Calculated properties

Task: estimate the PBE0-D3(BJ) result for the gas-phase reaction Sc(OiPr)3 → Sc(OH)(OiPr)2 + propene (remark: not checked against measurements).
Answer: activation enthalpy at 298 K (one step) 268.2 kJ/mol and activation entropy at 298 K and 1 bar (one step) -5 J/(mol K)

Task: estimate the ωB97M(2)//PBE0-D3(BJ) result for the gas-phase reaction Co(acac)2 → Co(acac)(CH3) + CH3C(O)CHCO (acac: acetylacetonate) (remark: the same calculation in ωB97M-V missed its lab check on main-group barriers; the saddle lies below the separated products; a bond opens before this saddle, over an unknown barrier).
Answer: activation enthalpy at 298 K (one step) 246.8 kJ/mol

Task: estimate the ωB97M-V//PBE0-D3(BJ) result for the gas-phase reaction P(OtBu)3 + NH3 → P(NH2)(OtBu)2 + tBuOH (remark: not checked against measurements; the barrier from the reactants' complex may be much higher).
Answer: activation enthalpy at 298 K (one step, from separated reactants) 153.1 kJ/mol, Gibbs energy of activation at 298 K and 1 bar (one step, from separated reactants) 202 kJ/mol, Gibbs energy of activation at 500 K and 1 bar (one step, from separated reactants) 235 kJ/mol and Gibbs energy of activation at 700 K and 1 bar (one step, from separated reactants) 268 kJ/mol

Task: estimate the r2SCAN-D4//ωB97M-V result for the gas-phase reaction CoCl2(tmeda) + H2 → CoHCl(tmeda) + HCl (tmeda: tetramethylethylenediamine) (remark: not checked against measurements; the saddle lies below the separated products; oxidative addition wasn't searched).
Answer: activation enthalpy at 298 K (one step, from separated reactants) 101.1 kJ/mol

Task: estimate the r2SCAN-D4//PBE0-D3(BJ) result for the gas-phase reaction VO(OiPr)3 + HF → VOF(OiPr)2 + iPrOH (remark: not checked against measurements; the barrier from the reactants' complex may be much higher).
Answer: activation enthalpy at 298 K (one step, from separated reactants) 3.6 kJ/mol

Q: What does ωB97M-V//PBE0-D3(BJ) give for the gas-phase reaction Mo(NMe2)6 + H2O → Mo(NMe2)5(OH) + HNMe2 (remark: not checked against measurements; the barrier from the reactants' complex may be much higher)?
A: The activation enthalpy at 298 K (one step, from separated reactants) is 188.2 kJ/mol, the Gibbs energy of activation at 298 K and 1 bar (one step, from separated reactants) is 235 kJ/mol, the Gibbs energy of activation at 500 K and 1 bar (one step, from separated reactants) is 268 kJ/mol and the Gibbs energy of activation at 700 K and 1 bar (one step, from separated reactants) is 299 kJ/mol.

Task: estimate the ωB97M-V//PBE0-D3(BJ) result for the gas-phase reaction As(nPr)3 → AsH(nPr)2 + propene (remark: not checked against measurements).
Answer: activation enthalpy at 298 K (one step) 279.0 kJ/mol, Gibbs energy of activation at 298 K and 1 bar (one step) 276 kJ/mol, Gibbs energy of activation at 500 K and 1 bar (one step) 274 kJ/mol and Gibbs energy of activation at 700 K and 1 bar (one step) 270 kJ/mol

Q: What does ωB97M-V//ωB97X-D3(BJ) give for the homogeneous gas reaction MoOF4 + N2H4 → Mo(NH2NH)(OH)F4 (addition route) (remark: not checked against measurements)?
A: The activation enthalpy at 298 K (from separated reactants, singlet path) is 63.1 kJ/mol.

Q: What does PBE0-D3(BJ)//ωB97X-D3(BJ) give for the gas-phase reaction MoOF4 + SiH(OSiH3)3 → MoO(Si(OSiH3)3)F3 + HF (second reactant: a molecular model of a hydride; surface modeled: silica) (remark: not checked against measurements; another of the model's groups binds in the highest saddle, which may lie too low)?
A: The activation enthalpy at 298 K (from separated reactants, singlet path) is 149.0 kJ/mol.

Task: estimate the PBE0-D3(BJ) result for the gas-phase reaction SiH2Cl2 → SiHCl + HCl (remark: not checked against measurements; the saddle lies below the separated products).
Answer: activation enthalpy at 298 K (one step) 280.7 kJ/mol and activation entropy at 298 K and 1 bar (one step) 21 J/(mol K)

Q: What does ωB97M-V//PBE0-D3(BJ) give for the gas-phase reaction SiH2Me2 + H2O → SiH2Me(OH) + CH4 (remark: not checked against measurements; the barrier from the reactants' complex may be much higher)?
A: The activation enthalpy at 298 K (one step, from separated reactants) is 185.1 kJ/mol, the Gibbs energy of activation at 298 K and 1 bar (one step, from separated reactants) is 227 kJ/mol, the Gibbs energy of activation at 500 K and 1 bar (one step, from separated reactants) is 257 kJ/mol and the Gibbs energy of activation at 700 K and 1 bar (one step, from separated reactants) is 286 kJ/mol.

Q: What does ωB97M(2)//PBE0-D3(BJ) give for the gas-phase reaction TiBr4 + H2 → TiHBr3 + HBr (remark: not checked against measurements)?
A: The activation enthalpy at 298 K (one step, from separated reactants) is 185.1 kJ/mol.

Q: What does PW6B95-D3(BJ)//ωB97X-D3(BJ) give for the gas-phase reaction RuO4 + SiH3OH → RuO3(OSiH3)(OH) (second reactant: a molecular model of a lone silanol, in its smallest model; surface modeled: silica) (remark: not checked against measurements)?
A: The activation enthalpy at 298 K (from separated reactants, singlet path) is 115.6 kJ/mol.

Task: estimate the PBE0-D3(BJ)//ωB97X-D3(BJ) result for the protonolysis reaction SiH(CH3)3(g) + HCl(g) → SiCl(CH3)3(g) + H2(g) (remark: the same calculation in ωB97M-V missed its lab check on activation energies).
Answer: activation enthalpy at 298 K (from separated reactants, singlet path) 111.5 kJ/mol

Q: What does PBE0-D3(BJ) give for the gas-phase reaction Zn(OiPr)2 → ZnH(OiPr) + Me2CO (remark: not checked against measurements)?
A: The activation enthalpy at 298 K (one step) is 131.2 kJ/mol and the activation entropy at 298 K and 1 bar (one step) is -11 J/(mol K).

Q: What does PBE0-D3(BJ) give for the gas-phase reaction CH3C(CH2)OH → CH2CCH2 + H2O (remark: the same calculation in ωB97M-V missed its lab check on main-group barriers)?
A: The activation enthalpy at 298 K (one step) is 324.6 kJ/mol and the activation entropy at 298 K and 1 bar (one step) is 8 J/(mol K).

Q: What does rev-vdW-DF2//ωB97M-V give for the gas-phase reaction AlH2(hfac) → Al(hfac) + H2 (hfac: hexafluoroacetylacetonate) (remark: the same calculation in ωB97M-V missed its lab check on main-group barriers)?
A: The activation enthalpy at 298 K (one step) is 282.0 kJ/mol.

Task: estimate the CCSD(T)//PBE0-D3(BJ) result for the gas-phase reaction BiH2(OiPr) → BiH + iPrOH (remark: not checked against measurements; the products need a change of spin).
Answer: activation enthalpy at 298 K (one step) 142.0 kJ/mol

Task: estimate the ωB97M-V//ωB97X-D3(BJ) result for the Al(CH2)(CH3)2 + H2O abstraction channel of the gas-phase Al(CH3)3 + OH reaction (remark: this method missed its lab check on activation energies; the saddle lies below the separated products).
Answer: activation enthalpy at 298 K (from separated reactants, doublet path) -102.6 kJ/mol

Task: estimate the ωB97M-V//ωB97X-D3(BJ) result for the protonolysis reaction SiCl4(g) + HCOOH(g) → SiCl3OCHO(g) + HCl(g) (remark: this method missed its lab check on activation energies).
Answer: activation enthalpy at 298 K (from separated reactants, singlet path) 74.0 kJ/mol

Task: estimate the ωB97M-V//PBE0-D3(BJ) result for the gas-phase reaction Bi(NEt2)3 + NH3 → Bi(NH2)(NEt2)2 + HNEt2 (remark: not checked against measurements; the barrier from the reactants' complex may be much higher).
Answer: activation enthalpy at 298 K (one step, from separated reactants) 57.9 kJ/mol, Gibbs energy of activation at 298 K and 1 bar (one step, from separated reactants) 106 kJ/mol, Gibbs energy of activation at 500 K and 1 bar (one step, from separated reactants) 139 kJ/mol and Gibbs energy of activation at 700 K and 1 bar (one step, from separated reactants) 170 kJ/mol

Q: What does PBE0-D3(BJ) give for the gas-phase reaction Ga(OMe)3 + H2O → Ga(OH)(OMe)2 + MeOH (remark: not checked against measurements; the saddle lies below the separated products; the reactants first form a complex; the barrier from the reactants' complex may be much higher)?
A: The activation enthalpy at 298 K (one step, from separated reactants) is -41.3 kJ/mol and the activation entropy at 298 K and 1 bar (one step, from separated reactants) is -154 J/(mol K).

Task: estimate the CCSD(T)//PBE0-D3(BJ) result for the gas-phase reaction PH2Me → PH + CH4 (remark: not checked against measurements; the products need a change of spin).
Answer: activation enthalpy at 298 K (one step) 259.2 kJ/mol

Q: What does r2SCAN-D4//ωB97M-V give for the gas-phase reaction MoO2I2 + H2 → MoO2HI + HI (remark: not checked against measurements)?
A: The activation enthalpy at 298 K (one step, from separated reactants) is 143.7 kJ/mol.

Q: What does r2SCAN-D4//ωB97X-D3(BJ) (ωB97X-V for some structures) give for the gas-phase reaction Ru(cymene) + Si(NH2)4 → RuH(NHSi(NH2)3)(cymene) (second reactant: a molecular model of an amino group; surface modeled: silicon nitride; cymene: p-cymene) (remark: not checked against measurements; another of the model's groups binds in the highest saddle, which may lie too low)?
A: The activation enthalpy at 298 K (from separated reactants, triplet path) is -39.8 kJ/mol.

Q: What does RPBE//PBE0-D3(BJ) give for the gas-phase reaction BH2I → BI + H2 (remark: the same calculation in ωB97M-V missed its lab check on main-group barriers)?
A: The activation enthalpy at 298 K (one step) is 332.4 kJ/mol.

Q: What does r2SCAN-D4//PBE0-D3(BJ) give for the gas-phase reaction OsCp2 + NH3 → OsCp(NH2) + CpH (remark: not checked against measurements; the saddle lies below the separated products; the barrier from the reactants' complex may be much higher)?
A: The activation enthalpy at 298 K (one step, from separated reactants) is 180.5 kJ/mol.

Task: estimate the r2SCAN-D4//PBE0-D3(BJ) result for the gas-phase reaction HMe-amd → CH3NCCH2 + CH3NH2 (HMe-amd: N,N'-dimethylacetamidine) (remark: the same calculation in ωB97M-V missed its lab check on main-group barriers).
Answer: activation enthalpy at 298 K (one step) 297.8 kJ/mol

Task: estimate the PBE0-D3(BJ)//ωB97X-D3(BJ) result for the gas-phase protolysis Ru(EtCp)2 + CH3OH → Ru(CH3O)(EtCp) + EtCpH (EtCpH: 1-ethylcyclopentadiene) (remark: the same calculation in ωB97M-V missed its lab check on activation energies; the saddle lies below the separated products).
Answer: activation enthalpy at 298 K (from separated reactants, singlet path) 185.4 kJ/mol

Task: estimate the ωB97M-V//PBE0-D3(BJ) result for the gas-phase reaction Ru(MeCp)(dmpd) + NH3 → Ru(dmpd)(NH2) + MeCpH (dmpd: 2,4-dimethylpentadienyl) (remark: not checked against measurements; the saddle lies below the separated products; the barrier from the reactants' complex may be much higher).
Answer: activation enthalpy at 298 K (one step, from separated reactants) 207.0 kJ/mol, Gibbs energy of activation at 298 K and 1 bar (one step, from separated reactants) 256 kJ/mol, Gibbs energy of activation at 500 K and 1 bar (one step, from separated reactants) 289 kJ/mol and Gibbs energy of activation at 700 K and 1 bar (one step, from separated reactants) 322 kJ/mol

Q: What does CCSD(T)//ωB97X-D3(BJ) give for the protonolysis reaction ScCl3(g) + N2H4(g) → Sc(NH2NH)Cl2(g) + HCl(g) (remark: the same calculation in ωB97M-V missed its lab check on activation energies; the saddle lies below the separated products; its basis overbinds saddles with such heavy atoms, so the barrier is probably too low)?
A: The activation enthalpy at 298 K (from separated reactants, singlet path) is -27.0 kJ/mol.

Q: What does CCSD(T)//ωB97X-D3(BJ) give for the homogeneous gas reaction VOCl3 + NH3 → V(NH2)(OH)Cl3 (addition route) (remark: not checked against measurements; its basis overbinds saddles with such heavy atoms, so the barrier is probably too low)?
A: The activation enthalpy at 298 K (from separated reactants, singlet path) is 177.4 kJ/mol.